Calculated properties

Q: What does r2SCAN+U give for CoMnTeO6 in P-421m?
A: The formation energy per atom is -1.43 eV per atom.